bare RuAl(110), surface Al atom (bonded to 6 Ru and 4 Al, and to Cl of the adsorbate; 0.1 Å below the adsorbate-free surface's top heavy atom) beside reacted TaCl5 (split into Cl4Ta (on Al and Ru) and Cl (on Al and Ru)), coverage 1.00 per nm² by PBEsol ΔSCF on r²SCAN+rVV10 geometries (remark: its lab check passed, but had no case like this; its calibration, in a metal, may not carry over; other products may be lower) → BE(Al 2p3/2) relative to the Fermi edge with single-line experimental calibration 72.40 eV